First-principles data

| Crystal | System | Theory | Remark | Result |
|---|---|---|---|---|
| amorphous InGaZnO_x (In/Ga/Zn molar ratio 2/1/1) | In atom (bonded to 6 O at 2.11 to 2.21 Å), melt-quench model no. 5, without defects | LAK on r2SCAN geometries | such values missed their lab check, which had only other elements; a learned potential made the glass | quadrupole coupling C_Q of ¹¹⁵In 111 MHz |
| amorphous In-Zn oxide (In:Zn = 1:1) | In atom (bonded to 6 O; 3.89 Å from the defect) at interstitial H (charge -1; as H on metal; nearest metals In at 1.7 Å, In at 1.9 Å, In at 2.7 Å, In at 2.8 Å and In at 3.4 Å) | r²SCAN | such values missed their lab check, which had only other elements; a learned potential made the glass; usually not the lowest form at this charge; the sign means little, as η is near 1 | quadrupole coupling C_Q of ¹¹⁵In 258 MHz; field-gradient asymmetry η 0.95 |
| amorphous InGaO_x (In/Ga = 1/5) | In atom (bonded to 6 O at 2.07 to 2.28 Å), melt-quench model no. 1, without defects | r2SCAN with semicore states | such values missed their lab check, which had only other elements; a learned potential made the glass | quadrupole coupling C_Q of ¹¹⁵In -232 MHz |
| low-density amorphous structure of InGaZnO4 at 4.75 grams per cubic centimetre | In atom (neighbours O at 1.99, 2.02, 2.15 and 2.24 Å; nearest metal Ga at 2.90 Å; 2.22 Å from the defect) at an O vacancy (charge +2; the missing O was bonded to 2 In and 1 Ga; nearest metals In at 2.2 Å, Ga at 2.3 Å, Zn at 2.8 Å and In at 3.3 Å) | r²SCAN | such values missed their lab check, which had only other elements; a learned potential made the glass; includes a lasting rearrangement of the glass | quadrupole coupling C_Q of ¹¹⁵In 610 MHz; field-gradient asymmetry η 0.82 |
| amorphous InGaZnO_x (In/Ga/Zn molar ratio 3/1/1) | In atom (bonded to 6 O at 2.10 to 2.61 Å), melt-quench model no. 3, without defects | LAK on r2SCAN geometries | such values missed their lab check, which had only other elements; a learned potential made the glass; the sign means little, as η is near 1 | quadrupole coupling C_Q of ¹¹⁵In 145 MHz |
| amorphous InGaZnO_x (In/Ga/Zn molar ratio 3/1/2) | In atom (bonded to 6 O; 2.69 Å from the defect) at interstitial H (charge -1; as a hydroxyl; nearest metals Zn at 2.3 Å, In at 2.4 Å, In at 2.7 Å, In at 2.8 Å and In at 3.0 Å) | LAK on r2SCAN geometries | such values missed their lab check, which had only other elements; a learned potential made the glass; metals trap two of the electrons, and in HSE06 such forms are almost never as stable as charge +1; includes a lasting rearrangement of the glass; the sign means little, as η is near 1 | quadrupole coupling C_Q of ¹¹⁵In -154 MHz |
| amorphous In-Ga-Zn oxide (In:Ga:Zn = 5:1:6) | In atom (bonded to 6 O at 2.07 to 2.30 Å), defect-free, quenched sample 1 | LAK on r2SCAN geometries | such values missed their lab check, which had only other elements; a learned potential made the glass | quadrupole coupling C_Q of ¹¹⁵In 196 MHz |
| amorphous In-Ga-Zn oxide (In:Ga:Zn = 1:2:1) | In atom (bonded to 5 O; to 6 O without the defect; 2.79 Å from the defect) at interstitial H (charge -1; as a hydroxyl; nearest metals Ga at 2.3 Å, In at 2.5 Å, Ga at 2.6 Å, In at 2.8 Å and Ga at 2.9 Å) | HSE06 on r2SCAN geometries | such values missed their lab check, which had only other elements; a learned potential made the glass; it may ionize in a larger cell; metals trap two of the electrons, and in HSE06 such forms are almost never as stable as charge +1; includes a lasting rearrangement of the glass | quadrupole coupling C_Q of ¹¹⁵In 226 MHz |
| amorphous In2O3 | In atom (bonded to 6 O at 2.11 to 2.37 Å) (the lower in coupling of 2 such), defect-free, quenched sample 3 | HSE06 on r2SCAN geometries | such values missed their lab check, which had only other elements; a learned potential made the glass | quadrupole coupling C_Q of ¹¹⁵In -222 MHz |
| amorphous InZnO_x (In/Zn = 1/2) | In atom (bonded to 5 O at 2.03 to 2.35 Å), melt-quench model no. 2, without defects | HSE06 on r2SCAN geometries | such values missed their lab check, which had only other elements; a learned potential made the glass | quadrupole coupling C_Q of ¹¹⁵In 271 MHz |
| amorphous InGaO_x (In/Ga = 3/1) | In atom (bonded to 6 O; 2.82 Å from the defect) at an O vacancy holding one H (charge -1; as H on metal; the missing O was bonded to 4 In; nearest metals Ga at 1.6 Å, In at 2.2 Å, In at 2.3 Å, In at 2.6 Å and In at 3.7 Å) | r²SCAN | such values missed their lab check, which had only other elements; a learned potential made the glass; it may ionize in a larger cell; metals trap two of the electrons, and in HSE06 such forms are almost never as stable as charge +1 | quadrupole coupling C_Q of ¹¹⁵In 133 MHz; field-gradient asymmetry η 0.56 |
| amorphous In-Ga-Zn oxide (In:Ga:Zn = 4:1:1) | In atom (bonded to 5 O; 2.44 Å from the defect) at interstitial H (charge -1; as a hydroxyl; nearest metals In at 2.4 Å, In at 2.4 Å, In at 2.5 Å, In at 2.9 Å and Ga at 3.0 Å) | r²SCAN | such values missed their lab check, which had only other elements; a learned potential made the glass; metals trap two of the electrons, and in HSE06 such forms are almost never as stable as charge +1; includes a lasting rearrangement of the glass | quadrupole coupling C_Q of ¹¹⁵In -253 MHz; field-gradient asymmetry η 0.54 |